First-principles data

B1 F3 (space group Cmcm, no. 63) was studied in BSE on r2SCAN, where its X-ray linear dichroism (XLD) at the boron K edge equals 35.00 Mb.